DFT results

We ran RPBE on rescaled r²SCAN geometries on one additional C atom incorporated in an amorphous Ta<sub>2</sub>N matrix (in one cell, at the highest saddle of the easiest endless path, with nearby atoms Ta 2.01, Ta 2.02, Ta 2.21, Ta 2.25, Ta 2.51 Å away, without zero-point energy) (remark: not checked against measurements; a most stable site has a host atom moved to another place, and a lower one may have been missed; for H in metallic glasses such barriers are mostly above the measured ones; a learned potential made the glass) and found that its diffusivity activation energy (E<sub>a</sub>) is 2.59 eV.